First-principles data

- AlInO3 (space group R-3): MACE-MPA-0 (machine-learned potential) (remark: without LO-TO splitting) highest phonon wavenumber at q = 0 (without LO–TO splitting) 652 1/cm